Simulation summary

With MS2, we obtain for Cd2SiGeN4 (P3m1) (2 + 2 superlattice) (remark: doubtful: it includes the strain energy of another functional's geometry) a heat of formation of 0.16 eV/atom.

With PBEsol, we obtain for YAl2SiGe (P3m1) (3 + 3 superlattice) a heat of formation of -0.43 eV/atom.

With PBE, we obtain for InGaNAs (P3m1) a heat of formation of -0.07 eV/atom.

Calculations on ZnSiO3 (C2/m) with SevenNet-l3i5 (machine-learned potential) yield a heat of formation of -2.06 eV/atom. In the lab, ZnSiO3 (phase not stated) shows a formation enthalpy of -1232 kJ/mol (298 K).

With SevenNet-l3i5 (machine-learned potential), we obtain for Mg2SnGeO6 (Pm) (superlattice with a 2 + 2 repeat) a heat of formation of -1.91 eV/atom.

With PET-OMat-S (machine-learned potential), we obtain for HfZrNbNiSi4 (Pm) (superlattice with a 1 + 1 repeat) a heat of formation of -0.55 eV/atom.

Calculations on Ni2BC (Pbcm) (2 + 2 superlattice) with PBE (remark: doubtful: it includes the strain energy of another functional's geometry) yield a heat of formation of 0.23 eV/atom.

Calculations on a freestanding sheet of SnS2 with LDA yield a heat of formation of -0.48 eV/atom.